Calculations on an O atom (bonded to 1 Ga and 2 Zn; 3.68 Å from the defect) at an O vacancy (charge 0; the missing O was bonded to 2 In and 2 Zn; nearest metals In at 1.8 Å, In at 2.2 Å, Zn at 2.5 Å and Zn at 2.6 Å) in low-density amorphous structure of InGaZnO4 at 5.24 grams per cubic centimetre with HSE06 on r2SCAN geometries (remark: such values missed their lab check; a learned potential made the glass) yield a C_Q(¹⁷O) of 5.27 MHz.

With B3LYP-D4/C-PCM, we obtain for Si(OSiH3)2(OH)-OSiH3 (SiO2 cluster model) + H2O at TS1 of aqueous Si-O bond cleavage (3 further explicit waters, in pure water, associative path; at this point: Si-O forms) a distance between the central Si and the leaving O of 1.687 Å, a modulus of the imaginary frequency ω_i of 90 cm^-1, an interatomic distance r(Si-O) for the developing bond of 2.258 Å and a ∠(incoming group···central atom–leaving group) of 176 deg.

With PBEsol on r2SCAN geometries, we obtain for glide by [001] on the (110) slip plane of nickel monoaluminide (Pm-3m, No. 221) (3% compressive strain normal to the plane, including the work done against the constant normal stress) (remark: not checked against measurements) an unstable stacking energy, atoms relaxed laterally as well as along the fault normal of 910 mJ/m².

Calculations on a Fe-for-Hf substitution (FeHf) in HZO (Pc, No. 7) (polar orthorhombic phase, Hf and Zr in alternate (001) planes, charge 0, spin 3, about C1 symmetry, nucleus: Zr with 7 O at 2.02 to 2.29 Å, 3.69 Å from the atom with the most spin) with PBEsol on HSE06 geometries (remark: hardly checked against measurements for such a metal; a lower, rearranged state exists; not a gapped ground state in this method; the isotropic part lacks core polarization) yield an axial hyperfine parameter b of ⁹¹Zr (defined by A∥ = a + 2b) of -0.35 MHz.